Computed values

DFT (r2SCAN) gives ordered Rb0.5K0.5S0.5Se0.5 (space group No. 156) a highest zone-centre vibration of the computed cell of 361.0 cm⁻¹.
DFT (r2SCAN) predicts that RaPH (space group No. 160) (remark: doubtful: two programs disagree under PBEsol) has a highest zone-centre vibration of the computed cell of 2221 cm⁻¹.
rigid-ion Morse (force field) gives Ba2SnO4 (dibarium stannate) (space group No. 11) a highest zone-centre vibration of the computed cell of 762.0 cm⁻¹.
PET-MAD-S 1.6 (machine-learned potential) predicts that YAu2In (space group I4/mmm) has a highest zone-centre vibration of the computed cell of 158.6 cm⁻¹.
DFT (r2SCAN) gives RbBeBr2Cl (space group No. 36) a highest zone-centre vibration of the computed cell of 559.3 cm⁻¹ and an energy of mixing from RbBeCl3 and RbBeBr3 in the Cmc21 structure of -2.324 meV/atom.
DFT (r2SCAN) gives BeAg2I2Br2 (space group No. 42) a highest zone-centre vibration of the computed cell of 487.1 cm⁻¹ and an energy of mixing from BeAg2I4 and BeAg2Br4 in the I-42m structure of -1.579 meV/atom.
hybrid DFT (HSE06) predicts that PbSiGe6 (space group I-4) has a highest zone-centre vibration of the computed cell of 371.1 cm⁻¹ and an energy of mixing from PbGe3 and SiGe3 in the I-42d structure of 25.14 meV/atom.
DFT (r2SCAN) gives Cu2CdSnS2Te2 (space group No. 5) a highest zone-centre vibration of the computed cell of 306.4 cm⁻¹.
MACE-MPA-0 (machine-learned potential) gives Sc2MnAgC (space group No. 123) (ε = +1.5% along [001], all other strain components zero) a highest zone-centre vibration of the computed cell of 551.1 cm⁻¹, an energy relative to the unstrained cell of 1.309 meV/atom and a uniaxial stress, positive in tension of 1.685 GPa.
r²SCAN+D3(BJ) gives TlGaO2Cl2 (space group No. 15) a highest zone-centre vibration of the computed cell of 687.7 cm⁻¹ and an energy of mixing from TlOCl and GaOCl in the Pmmn structure of 16.25 meV/atom.
SevenNet-l3i5+D3(BJ) (machine-learned potential) predicts that HfMoWO8 (space group P3m1) has a highest zone-centre vibration of the computed cell of 992.4 cm⁻¹.
hybrid DFT (HSE06) predicts that AgAuSe (space group No. 11) has a highest zone-centre vibration of the computed cell of 230.4 cm⁻¹.
MACE-MPA-0 (machine-learned potential) gives ordered K0.5Li1.5O (space group No. 224) a highest zone-centre vibration of the computed cell of 526.3 cm⁻¹.
optPBE-vdW predicts that Ag2HgSnS2TeSe (space group No. 8) has a highest zone-centre vibration of the computed cell of 278.5 cm⁻¹.
SevenNet-0 (machine-learned potential) predicts that Co3Ga (space group No. 139) has a highest zone-centre vibration of the computed cell of 248.4 cm⁻¹.
DFT (PBEsol) predicts that ordered ZrSi0.5Ge0.5Te0.5Se0.5 (space group No. 25) has a highest zone-centre vibration of the computed cell of 317.0 cm⁻¹ and an energy of mixing from Zr2Si2TeSe and Zr2Ge2TeSe in the P4mm structure of 4.409 meV/atom.